Simulation summary

WNiSrBaO6 [F-43m]
functional: r²SCAN+U shifted to the HSE06 gap
refractive index at long wavelengths: 2.15
electronic permittivity: 4.61
refractive index at 589 nm: 2.21
Abbe number: 25
onset of direct absorption at 1 per μm: 4.67 eV
calculated onset above band gap: 0.13 eV

C7H6HgI2N2 [P2_1/c]
functional: r²SCAN+rVV10
electron effective mass: 0.95 electron masses

Tl2SiTe3 [P-1]
functional: r²SCAN+rVV10
nearest neighbours (Si–Te): 2.47 Å
nearest neighbours (Tl–Te): 3.23 Å

Ni2PtGe4 [R-3m]
functional: r2SCAN meta-GGA
mean Bader basin volume (Ni): 12.2 Å³
mean Bader basin volume (Pt): 20.4 Å³
mean Bader basin volume (Ge): 15.5 Å³